At the PBEsol level, ordered Mg0.875Zn0.125S0.75Se0.125Te0.125 (Cm) shows a density of 2.783 g/cm³, a mean distance to the nearest neighbour of 2.447 Å, a lattice constant a of 27.32 Å, a lattice constant b of 4.066 Å, a lattice constant c of 7.057 Å and a β of the conventional cell of 105.0 °.
According to PBEsol, ordered CdTe0.25Se0.5S0.25 (P-42m) has a density of 5.590 g/cm³, a mean distance to the nearest neighbour of 2.599 Å, a lattice constant a of 6.107 Å, a lattice constant c of 6.111 Å, a mean distance from Se to its 4 nearest neighbours of 2.641 Å and a mean distance from Te to its 4 nearest neighbours of 2.755 Å.
According to PBE, CuHf2LiSe5 (Cmcm) has a density of 6.391 g/cm³, a mean distance to the nearest neighbour of 2.583 Å, a lattice constant a of 3.776 Å, a lattice constant b of 13.80 Å, a lattice constant c of 16.39 Å and a mean distance from Li to its 6 nearest neighbours of 2.836 Å.
According to PBEsol, CaO6PbSrTi (I-4) has a density of 6.231 g/cm³, a mean distance to the nearest neighbour of 2.078 Å, a mean distance from Sr to its 8 nearest neighbours of 2.689 Å and a mean distance from Ca to its 8 nearest neighbours of 2.606 Å.
According to PBEsol, LiS (P63/mmc) has a density of 2.048 g/cm³, a mean distance to the nearest neighbour of 2.355 Å, a lattice constant a of 3.938 Å, a lattice constant c of 9.420 Å and a mean distance from S to its nearest neighbour of 2.148 Å.
According to r2SCAN, Al4B2O (Cm) has a density of 2.282 g/cm³, a mean distance to the nearest neighbour of 1.872 Å, a lattice constant a of 11.35 Å, a lattice constant b of 6.783 Å, a lattice constant c of 6.639 Å and a β of the conventional cell of 124.0 °.
According to PBEsol, RbZnCl3 (P63/mmc) has a density of 3.400 g/cm³, a mean distance to the nearest neighbour of 2.654 Å, a lattice constant a of 6.964 Å, a lattice constant c of 5.982 Å and a mean distance from Zn to its 6 nearest neighbours of 2.447 Å.
At the PBEsol level, AlO6Pb2Ta (Fm-3m) shows a density of 9.938 g/cm³, a mean distance to the nearest neighbour of 2.100 Å, a lattice constant a of 7.830 Å and a mean distance from Pb to its 12 nearest neighbours of 2.769 Å.